Calculated properties

| compound | case | theory | remark | result |
|---|---|---|---|---|
| the fcc Rh(111) / 7.1 F atoms per nm² / fcc Rh(111) junction | listed from the bottom up, close-packed rows parallel, the two leads aligned | PBEsol + Landauer transport | the same calculation in r2SCAN missed its lab check on sharp joins of pure metals; an idealized interface | specific resistance (resistance × area) 0.397 fΩ m²; mean electron reflectivity 46.3 %; Landauer conductance per unit cross-sectional area 1.164 ×10¹⁵ S/m² |
| sigma-3 asymmetric tilt grain boundary (7 7 -11)/(-5 -5 13) with tilt axis [1-10] in fcc Ir | - | PBEsol with spin–orbit coupling + Landauer transport | the same calculation in r2SCAN missed its lab check | specific resistance (resistance × area) 0.663 fΩ m²; average electron reflection coefficient, incident from the (7 7 -11) grain 54.9 %; average electron reflection coefficient, incident from the (-5 -5 13) grain 56.4 %; Landauer conductance per unit cross-sectional area 0.8395 ×10¹⁵ S/m² |
| sigma-3 asymmetric tilt grain boundary (33-1)/(1 1 13) with tilt axis [1-10] in fcc Al | - | r2SCAN + Landauer transport | this method missed its lab check; a lower structure may exist | specific resistance (resistance × area) 0.237 fΩ m²; average electron reflection coefficient, incident from the (33-1) grain 22.9 %; average electron reflection coefficient, incident from the (1 1 13) grain 27.3 %; Landauer conductance per unit cross-sectional area 1.061 ×10¹⁵ S/m² |
| the (21-31) twin boundary in hcp Ru | - | r2SCAN + Landauer transport | this method missed its lab check | specific resistance (resistance × area) 0.768 fΩ m²; mean electron reflectivity 53.8 %; Landauer conductance per unit cross-sectional area 0.7003 ×10¹⁵ S/m² |
| Σ21 (541)[-111] symmetric tilt grain boundary in CsCl-type RhAl | - | PBEsol + Landauer transport | the same calculation in r2SCAN missed its lab check on pure metals' clean boundaries | specific resistance (resistance × area) 3.63 fΩ m²; mean electron reflectivity 60.8 %; Landauer conductance per unit cross-sectional area 0.1676 ×10¹⁵ S/m² |
| the Σ65 (970)[001] symmetric tilt grain boundary in bcc W | - | PBEsol with spin–orbit coupling + Landauer transport | the same calculation in r2SCAN missed its lab check | specific resistance (resistance × area) 1.03 fΩ m²; mean electron reflectivity 44.0 %; Landauer conductance per unit cross-sectional area 0.4274 ×10¹⁵ S/m² |